{"formula": "amorphous indium gallium oxide (In:Ga = 3:1) with self-trapped holes forming a peroxide defect of charge +2", "xc": "HSE06 (relaxed in HSE06)", "remark": "a learned potential made the glass; not checked against measurements, and a related check on crystals missed", "standard deviation over sites at the top of the valence band of the effective correlation energy U [eV]": 0.37}